[transition-state theory on PBEsol with r²SCAN+rVV10's prefactor] Pd adatom on clean anatase-TiO₂(101), single-adatom limit (remark: the same calculation in r2SCAN+rVV10 missed its lab check on barriers): per-path rate constant for hopping in the direction with the second-lowest barrier at 25 °C = 42 s⁻¹, per-path rate constant for hopping in the direction with the second-lowest barrier at 100 °C = 7900 s⁻¹, per-path rate constant for hopping in the direction with the second-lowest barrier at 250 °C = 3.2e+06 s⁻¹, per-path rate constant for hopping in the direction with the second-lowest barrier at 400 °C = 8.8e+07 s⁻¹
[transition-state theory on PBEsol with r²SCAN+rVV10's prefactor] zirconium adatom on tungsten (100) (remark: the same calculation in r2SCAN+rVV10 missed its lab check on barriers): per-path rate constant for hopping in the direction with the second-lowest barrier at 25 °C = 3.1e-09 s⁻¹, per-path rate constant for hopping in the direction with the second-lowest barrier at 100 °C = 5.2e-05 s⁻¹, per-path rate constant for hopping in the direction with the second-lowest barrier at 250 °C = 3.3 s⁻¹, per-path rate constant for hopping in the direction with the second-lowest barrier at 400 °C = 1600 s⁻¹
[transition-state theory on r²SCAN+rVV10] Na adatom on bare InP(110) (remark: this method missed its lab check on barriers): per-path rate constant for hopping in the direction with the second-lowest barrier at 25 °C = 82 s⁻¹, per-path rate constant for hopping in the direction with the second-lowest barrier at 100 °C = 11000 s⁻¹, per-path rate constant for hopping in the direction with the second-lowest barrier at 250 °C = 3e+06 s⁻¹, per-path rate constant for hopping in the direction with the second-lowest barrier at 400 °C = 6.6e+07 s⁻¹
[transition-state theory on HSE06//r²SCAN+rVV10 with r²SCAN+rVV10's prefactor] a single Ag adatom on bare monoclinic HfO2(-111) (remark: the same calculation in r2SCAN+rVV10 missed its lab check on barriers): per-path rate constant for hopping in the direction with the second-lowest barrier at 25 °C = 1.1e+09 s⁻¹, per-path rate constant for hopping in the direction with the second-lowest barrier at 100 °C = 5.2e+09 s⁻¹, per-path rate constant for hopping in the direction with the second-lowest barrier at 250 °C = 3.2e+10 s⁻¹, per-path rate constant for hopping in the direction with the second-lowest barrier at 400 °C = 8.8e+10 s⁻¹